Simulation summary

| compound | case | theory | remark | result |
|---|---|---|---|---|
| CH<sub>2</sub>CH adsorbed on CH-precovered Rh(111) with 4.0 CH per nm² | 1.01 nm² cell | optB88-vdW//rev-vdW-DF2 | the same calculation in rev-vdW-DF2 missed its lab check on clean surfaces | formation energy (against CH4(g) and H2(g)) 1.70 eV; change in adsorption energy from the clean surface (positive if weaker) 0.07 eV |
| BBr adsorbed on the Mo (321) facet | - | RPBE//rev-vdW-DF2 | the same calculation in rev-vdW-DF2 missed its lab check; some starts fell apart, so it may be short-lived | formation energy (against BH3(g), HBr(g) and H2(g)) -2.26 eV |
| Ni(CH3CH(CH2)CH3)(tmeda)Cl adsorbed on Al/Ni-terminated NiAl(110) | tmeda: tetramethylethylenediamine | rev-vdW-DF2 | this method missed its lab check | formation energy (against Ni(s), CH4(g), NH3(g), HCl(g) and H2(g)) 6.96 eV |
| P2 adsorbed on Al/Ir-terminated IrAl(110) | - | rev-vdW-DF2 | this method missed its lab check; an adsorbate's atoms are at most weakly bonded to each other | formation energy (against PH3(g) and H2(g)) -2.64 eV |
| substitutional nitrogen impurity (N_O) in amorphous InGaZnO<sub>4</sub> | mean over sites, Fermi level at the conduction band minimum, against ½N2 and ½O2 | HISS | a learned potential made the glass; not checked against measurements, and a related check on crystals missed; a single hole may be bound too weakly | formation energy (charge 0) 4.79 eV |
| CH<sub>2</sub>NHC adsorbed on the Ir (111) facet | - | rev-vdW-DF2 | this method missed its lab check | formation energy (against CH4(g), NH3(g) and H2(g)) 2.01 eV |
| CCCC adsorbed on the Ru (10-11) facet | - | optB88-vdW//rev-vdW-DF2 | the same calculation in rev-vdW-DF2 missed its lab check | formation energy (against CH4(g) and H2(g)) 5.53 eV |
| SiHBr<sub>2</sub> bound to the silicon-terminated (10-11) face of hexagonal-phase MoSi<sub>2</sub> | - | optB88-vdW//rev-vdW-DF2 | the same calculation in rev-vdW-DF2 missed its lab check; the surface itself rearranges; some starts fell apart, so it may be short-lived | formation energy (against HBr(g), SiH4(g) and H2(g)) -2.44 eV |
| SiHN(C(CH<sub>3</sub>)(NCH<sub>3</sub>))(CH<sub>3</sub>) on Co(0001) | - | optB88-vdW//rev-vdW-DF2 | the same calculation in rev-vdW-DF2 missed its lab check | formation energy (against CH4(g), NH3(g), SiH4(g) and H2(g)) 2.18 eV |